Computed values

We ran HSE06 hybrid DFT on a near-interface O vacancy with added NH, for a-Al2O3 on a-InGaZnO4 (0.6 Å into the amorphous Al2O3 from interface 1) (remark: one site in one model; a lower structure may be missing; the passivant doesn't stay bonded at the defect; not checked against measurements) and found that its ΔE of passivation exchanging atoms with molecular N2 and H2 (negative means exothermic), E_F = midgap of amorphous InGaZnO4 is 2.49 eV and its passivation energy, NH3 in and H2 out, exothermic < 0, Fermi level at amorphous InGaZnO4 mid-gap is 3.60 eV.